First-principles data

[DFT (r2SCAN)] IrSi in Pnma, MnP-type structure, axes b < a < c, in tension along [010], other stresses relaxed: σ_true (tension, ε = 1%) = 0.78 GPa, σ_true (tension, ε = 2.5%) = 1.42 GPa, σ_true (tension, ε = 5%) = 2.42 GPa, σ_true (tension, ε = 7.5%) = 4.17 GPa, σ_true (tension, ε = 10%) = 6.56 GPa, σ_true (tension, ε = 12.5%) = 9.14 GPa
[PW6B95-D3(BJ)//ωB97X-D3(BJ)] gas-phase oxidative addition Ir(MeCp) + SiHCl3 → IrH(SiCl3)(MeCp) (remark: the same calculation in ωB97M-V missed its lab check on transition metals' reaction enthalpies; strong spin-orbit coupling is left out; an atom bridges the metal and another atom in the product): ΔH of reaction at 298 K = -360.7 kJ/mol
[RPBE on r2SCAN geometries] molybdenum monocarbide in P-6m2, dissolved Ir, chemical-potential range limited by precipitation of the pure elements or by vacancies forming spontaneously, without other compounds as competing phases (remark: the same calculation in r2SCAN missed its lab check): equilibrium activation energy Q for diffusion via Mo vacancies in the Mo-rich limit, measured from its lowest-energy site = 8.47 eV, equilibrium activation energy for diffusion by the Mo vacancy mechanism, relative to its most stable site (C-rich limit) = 8.10 eV
[optB86b-vdW on r2SCAN geometries] rhodium silicide in Pnma, dissolved Fe, chemical-potential range limited by precipitation of the pure elements or by vacancies forming spontaneously, without other compounds as competing phases (remark: not checked against measurements): Q_int (equilibrium, Rh-rich, from the most stable site) = 2.42 eV, Q_int (equilibrium, Si-rich, from the most stable site) = 3.99 eV
[r2SCAN+rVV10] (0001)-oriented β-Si3N4 with 6.0 NH2 and 6.0 NH surface species per nm², band of the Si-N stretch of NH2 bonded to Si (2 modes per cell) at the reacting site before the step N-H* + SiMe3Cl → N-SiMe3* + HCl, cell covering 1.5 square nanometres (remark: such values missed their lab check in r2SCAN+rVV10): mean harmonic wavenumber weighted by IR intensity = 836 cm^-1, harmonic frequency with H replaced by D = 794 cm^-1
[rev-vdW-DF2] elementary step *IrO → *Ir + *O on Ir(100) (remark: this method missed its lab check; a much lower path may exist): transition-state energy relative to the adsorbed reactant = 1.67 eV
[transition-state theory with Eckart tunneling on ωB97M-V//ωB97X-D3(BJ)] protolysis reaction Ga(CH3)3(g) + (CH3)2NNH2(g) → Ga(CH3N(CH3)NH)(CH3)2(g) + CH4(g) (remark: this method missed its lab check on rates): log10 of the per-collision reaction probability at 100 °C in the high-pressure limit = -13.6, log10 of the per-collision reaction probability at 200 °C in the high-pressure limit = -12.1, log10 of the per-collision reaction probability at 300 °C in the high-pressure limit = -11.0, log10 of the per-collision reaction probability at 400 °C in the high-pressure limit = -10.2
[transition-state theory on rev-vdW-DF2//r2SCAN+rVV10] H-precovered AlN(0001), reaction site excepted, reaction H2(g) + C2H5* → H* + C2H6(g) (exchange with a surface group; the molecule's H atom bonds to the surface group's C atom, and the rest of the molecule stays on the surface) at a surface Al atom, 0.75 ML H coverage, H on an adjacent Al, 1.00 nm² surface cell (remark: not checked against measurements; a higher saddle may lie on the way): log10(rate/s⁻¹) per free site from the gas at 1 Torr, 1100 °C = 2.0, log10(rate/s⁻¹) per free site from the gas at 1 Torr, 1350 °C = 2.4, log10(rate/s⁻¹) per free site from the gas at 1 Torr, 1600 °C = 2.7
[hybrid DFT (HSE06)] 3C-silicon carbide, Si-site Mo, 3C polytype, charge 0, spin 1, about Td symmetry, nucleus: C with 3 Si at 1.87 Å and 1 Mo at 2.03 Å, 2.03 Å from the atom with the most spin, mean of 4 alike: carbon-13 contact hyperfine coupling = -13.6 MHz, ¹³C anisotropic hyperfine parameter b (A∥ = a + 2b) = -0.38 MHz, spin-up minus spin-down electron count in the atom's Voronoi cell = 0.032 electrons, s contribution to the site's PAW-sphere spin magnetisation = -0.004 electrons, atomic p spin population ρp (PAW sphere) = -0.015 electrons
[DFT (r2SCAN)] copper in Fm-3m, cleavage through a sheet of In on Cu sites in the (111) plane, In areal density 18.09 nm⁻², i.e. 1 per 2D primitive cell, uncharged cell, interlayer spacing 2.06 Å at the cut: rigid-body separation energy E_sep at a crack opening of 2.2 Å = 0.965 J m-2, unrelaxed W_sep at large separation = 1.190 J m-2
[r2SCAN+rVV10] polar orthorhombic (Pca21) Hf0.5Zr0.5O2 with Sc on 12.5% of the cation sites and Mo on 6.25% of the cation sites, stress-free, one quasi-random Hf13Zr13Sc4Mo2O64 cell, uniform polarization reversal with oxygen crossing the cation planes, through Pbcm: transition-state volume per cation = 32.43 Å³, calculated energy band gap (at the transition state) = 1.54 eV
[DFT (r2SCAN)] amorphous Ga2O3, O atom (bonded to 3 Ga; 2.64 Å from the defect) at an O vacancy holding one H (charge -1; as H on metal; the missing O was bonded to 3 Ga; nearest metals Ga at 1.5 Å, Ga at 1.7 Å, Ga at 2.0 Å, Ga at 3.1 Å and Ga at 3.3 Å) (remark: such values missed their lab check; a learned potential made the glass; metals trap two of the electrons): ¹⁷O QCC (C_Q) = 4.67 MHz, quadrupolar asymmetry parameter ηQ = 0.54
[HSE06 on r2SCAN geometries] amorphous In-Ga oxide (In:Ga = 1:5), O atom (bonded to 1 In and 2 Ga; 2.55 Å from the defect) at an O vacancy with one H 2.8 Å away (charge -1; as H on metal; the missing O was bonded to 3 Ga; the metals nearest to the vacant site are Ga at 1.5 Å, Ga at 1.7 Å, Ga at 2.2 Å, Ga at 3.2 Å and Ga at 3.3 Å) (remark: such values missed their lab check; a learned potential made the glass; metals trap two of the electrons, and in HSE06 such forms are almost never as stable as charge +1): ¹⁷O QCC (C_Q) = -5.11 MHz
[PBEsol on HSE06 geometries] α-Al2O3 in R-3c, Rh on Al's site, charge +1, spin 1/2, about C1 symmetry, nucleus: O with 3 Al at 1.86 to 2.01 Å and 1 Rh at 1.94 Å, 1.94 Å from the atom with the most spin: isotropic part of the ¹⁷O hyperfine tensor = -4.73 MHz, anisotropic part b of the ¹⁷O hyperfine interaction (A∥ = a_iso + 2b) = -13.6 MHz, ¹⁷O quadrupolar coupling constant CQ = -4.37 MHz, spin-up minus spin-down electron count in the atom's Voronoi cell = 0.080 electrons
[HISS] vacant O site near the amorphous Al2O3/monolayer WSe2 interface, 1.7 Å into the amorphous Al2O3 from interface 1, total charge +2, reaction: H in the O vacancy + H on a nearby anion → the vacancy + H2 (remark: one path at one site in one model; may include a change elsewhere in the stack; a higher saddle may be missing; more than one step, with one saddle converged; the reactants have a lower arrangement; not checked against measurements): barrier for the forward reaction = 1.14 eV
[DFT (PBEsol)] charge-compensated Y-doped tetragonal HfO2 (P42/nmc) with Y on 6.25% of cation sites and vacancies on 1.56% of O sites, coherent with the (111) plane of the polar phase at -1% biaxial strain, in its own most stable orientation, one SQS supercell (Hf30Y2O63) (remark: the same calculation in r2SCAN+rVV10 missed its lab check; the tetragonal cell is distorted, and is tetragonal only on average): ΔE relative to the polar Pca2_1 film = 30.6 meV per formula unit
[RPBE//r2SCAN+rVV10] adatom-reconstructed clean Si(111)-2×2, reaction H2Se(g) → SeH* + H* (dissociative adsorption; SeH goes to the Si adatom and H to the Si rest atom) at an adatom and the nearest rest atom (bare Si and bare Si), cell cross-section 1.54 nm² parallel to the surface (remark: not checked against measurements): energy of reaction, from isolated reactants to product = -1.97 eV
[optB88-vdW//rev-vdW-DF2] elementary step SiH2Cl2* → SiHCl2* + H* on the Si termination of Mo3Si(110) at 8.9 nm⁻² Cl precoverage, 1.35 nm² of surface per periodic cell (remark: the same calculation in rev-vdW-DF2 missed its lab check on clean surfaces' barriers; the barrier may be too low, as DFT didn't follow the whole path): transition-state energy relative to the gas-phase reactant = 1.69 eV
[r2SCAN+rVV10 with PBEsol's Born charges and ε∞] perovskite BaZrO3 with 1 Ga for Zr and 1 F for O in 8 formula units, lowest arrangement found, stress-free, space group P4, pseudocubic axes a ≤ b ≤ c, single domain at 0 K and fixed strain (remark: this method missed its lab check; functionals disagree on whether it's polar): ⟨εs⟩ = 40.5, zero-frequency relative permittivity along a = 38.9, static relative permittivity along the b axis = 38.9, c-axis static dielectric constant = 43.6
[DFT (r2SCAN)] a-InZnO (In:Zn = 2:1), O atom (bonded to 3 In and 1 Zn; 3.86 Å from the defect) at an O vacancy with one H 3.8 Å away (charge -1; as H on metal; the missing O was bonded to 3 In and 1 Zn; the metals nearest to the vacant site are Zn at 1.8 Å, In at 1.8 Å, In at 2.2 Å, Zn at 2.9 Å and In at 3.2 Å) (remark: not checked against measurements; a learned potential made the glass; it may ionize in a larger cell; metals trap two of the electrons, and in HSE06 such forms are almost never as stable as charge +1; without the cell's charged background, about 0.2 eV higher per unit of positive charge; with the core hole its sign may differ): initial-state O 1s core-level shift (CLS) from the mean O binding energy in the defect-free film = 0.43 eV, initial-state chemical shift of the O 1s XPS binding energy from the same atom's defect-free value = 0.09 eV
[r2SCAN+rVV10] monoclinic ZrO2(-111) bearing 4.5 bridging OH per nm² (hydroxylated), reaction O-Zr(NEt2)3* + H2O → O-Zr(NEt2)2(OH)* + HNEt2 (co-reactant's ligand exchange; following O-H* + Zr(NEt2)4 → O-Zr(NEt2)3* + HNEt2; the grafted Zr is bonded to two O of the surface), calculated in a cell of 1.33 square nanometers (remark: other bonds change too): zero-point vibrational energy (ZPVE) correction to the energy of reaction, from separated reactants to separated products = 0.12 eV
[HSE06//r2SCAN+rVV10] HCl-adsorbed α-quartz SiO2(0001) (2.8 molecules/nm², initially bare with Si–O–Si termination), simulation cell with a 1.44 nm² cross-section parallel to the surface (remark: a rebuilt layer, which a real surface needn't reach): ΔV_vac relative to the unmodified surface, referenced to the bulk-like potential in the slab interior = -0.23 eV
[r2SCAN on HSE06 geometries] wurtzite zinc oxide in P63mc, vacancy–S complex (V_Zn–S_O), charge -1, spin 1/2, about Cs symmetry, nucleus: O with 4 Zn at 1.96 to 1.99 Å, 3.59 Å from the atom with the most spin, mean of 2 alike (remark: this charge is never the stable one): ¹⁷O quadrupolar coupling constant CQ = -0.44 MHz, spin-up minus spin-down electron count in the atom's Voronoi cell = 0.025 electrons
[HSE06 on r2SCAN geometries] a-InZnO (In:Zn = 1:2), O atom (bonded to 1 In and 3 Zn; 3.22 Å from the defect) at an O vacancy holding two H (charge +2; as one H on metal and a hydroxyl; the missing O was bonded to 2 In and 1 Zn; nearest metals Zn at 1.9 Å, In at 2.0 Å, In at 2.0 Å, In at 3.2 Å and Zn at 3.9 Å) (remark: such values missed their lab check; a learned potential made the glass): ¹⁷O QCC (C_Q) = -3.48 MHz
[optB88-vdW//rev-vdW-DF2] reaction RuCp2(g) + chd(g) → Ru(s) + C6H6(g) + 2 CpH(g), chd: 1,3-cyclohexadiene (remark: this method missed its lab check, putting depositions too far uphill): reaction energy (electronic) = -0.23 eV
[RPBE + transition-state theory with a kT/h prefactor] silicon dangling bond back-bonded to three carbon atoms near the interface of Al2O3 with the (0001) face of 4H-SiC, 0.8 Å into the 4H-SiC from interface 1, the Si face, (0001), of 4H-SiC against Al2O3, total charge 0, reaction: Si-H → H in one of that atom's back bonds (remark: one path at one site in one model; the same calculation in HSE06 missed its lab check): log10 kf (kf in s⁻¹, ZPE-corrected) at 125 °C = -26.7, log10 kf (kf in s⁻¹, ZPE-corrected) at 400 °C = -10.3
[RPBE//rev-vdW-DF2] reaction Ni(Me-amd)2* + H* → Ni(Me-amd)* + HMe-amd* on Al-terminated NiAl(100), HMe-amd: N,N'-dimethylacetamidine, Me-amd: N,N'-dimethylacetamidinate (remark: a lower path, on which other bonds change too, may exist; the barrier may be far too high, as the path may not begin at the reactant's lowest pose): transition-state energy relative to the separately adsorbed reactants = 1.58 eV
[RPBE ΔSCF on r2SCAN+rVV10 geometries] Pt(111) (clean surface), surface Pt atom (bonded to 9 Pt, and to Ti of the adsorbate; 0.1 Å above the adsorbate-free surface's top heavy atom) beside the adsorbed product of the step TiCl4 → TiCl3* + Cl*, adsorbate coverage of 0.94 per nm² (remark: its lab check passed, but had no case like this; the program warned about the relaxation's electronic state; the product may have lower forms): Pt 4f7/2 BE (vs. EF, one-point calibration to experiment) = 71.54 eV, platinum 4f7/2 core-electron binding energy shift (ΔCEBE) from the same level in the substrate = 0.48 eV
[DFT (r2SCAN)] amorphous In-Ga-Zn-O (In:Ga:Zn = 1:1:4), O atom (bonded to 4 Zn; 3.00 Å from the defect) at an O vacancy with one H 3.0 Å away (charge -1; as H on metal; the missing O was bonded to 1 In and 2 Zn; the metals nearest to the vacant site are In at 1.5 Å, Zn at 1.7 Å, Zn at 2.6 Å, Ga at 3.1 Å and Zn at 3.1 Å) (remark: not checked against measurements; a learned potential made the glass; metals trap two of the electrons, and in HSE06 such forms are almost never as stable as charge +1; without the cell's charged background, about 0.2 eV higher per unit of positive charge; with the core hole its sign may differ): initial-state O 1s core-level shift (CLS) from the mean O binding energy in the defect-free film = -0.14 eV, initial-state chemical shift of the O 1s XPS binding energy from the same atom's defect-free value = -0.04 eV
[DFT (PBEsol)] HfO2 (polar orthorhombic Pca2₁) doped with Sc on 12.5% of the cation sublattice and charge-balanced by vacancies on 3.12% of O sites, (111) film, -2% biaxial strain, Hf28Sc4O62 SQS cell, homogeneous polarization switching via the tetragonal phase (remark: the same calculation in r2SCAN+rVV10 missed its lab check; includes an atom's hop to another site; the tetragonal structure is distorted; real films switch at far lower fields): intrinsic coercive field from the maximum slope of the switching path, forward = 22.8 MV/cm, intrinsic Ec from the steepest slope of the path (backward) = 20.3 MV/cm
[r2SCAN+rVV10//rev-vdW-DF2] Si3H8* scission to SiH3SiHSiH3* + H* over Ni-terminated δ-phase Ni2Si (100) (lattice axes b < a < c) carrying 2.9 preadsorbed CH2CHCH2 per nm², 1.05 nm² of surface per periodic cell (remark: the same calculation in rev-vdW-DF2 missed its lab check on clean surfaces' barriers; the layer rearranges into a higher form than its reference, and a lower one may exist; an adsorbate has partly split; an adsorbed state may be short-lived): Ea of the reverse step, with the products adsorbed apart as the reference = 0.34 eV
[DFT (PBEsol)] polar orthorhombic (Pca21) Hf0.5Zr0.5O2 with Al on 6.25% of the cation sites and Ta on 6.25% of the cation sites, (001) film at 0% biaxial strain, one quasi-random Hf14Zr14Al2Ta2O64 cell, uniform polarization reversal with the polar and spacer layers swapping roles (remark: the same calculation in r2SCAN+rVV10 missed its lab check; real films switch at far lower fields): intrinsic coercive field from the maximum slope of the switching path, forward = 20.9 MV/cm, intrinsic Ec from the steepest slope of the path (backward) = 17.2 MV/cm